{"formula": "amorphous InGaZnO₄ quenched at 270 K/ps", "case": "O atom (neighbours Ga at 1.81 Å (which has 4 O), Ga at 1.82 Å (4 O), Zn at 2.00 Å (4 O); 2.37 Å from the defect) at an O vacancy (charge +2; the missing O was bonded to 1 In, 1 Ga and 1 Zn; nearest metals Zn at 2.0 Å, In at 2.3 Å, Ga at 2.5 Å, Zn at 3.1 Å and In at 3.3 Å)", "xc": "LAK with a full core hole on r²SCAN geometries", "remark": "such values missed their lab check; a learned potential made the glass", "chemical shift of the O K absorption edge onset vs. the same atom with the defect absent [eV]": 0.17, "ΔE_centroid (O K-edge XAS, relative to the same atom without the defect) [eV]": 0.16}